Calculated properties

1. ceria (cerium(IV) oxide) (Fm-3m, cubic), Ca at the Ce position: DD-RSH-CAM shortest Ca–O bond length, q = +2 2.22 Å, off-center distance of the Ca dopant, charge state +2 0.43 Å, shortest Ca–O bond length, q = +1 2.25 Å, off-center distance of the Ca dopant, charge state +1 0.36 Å, shortest Ca–O bond length, q = -2 2.46 Å, off-center distance of the Ca dopant, charge state -2 0.00 Å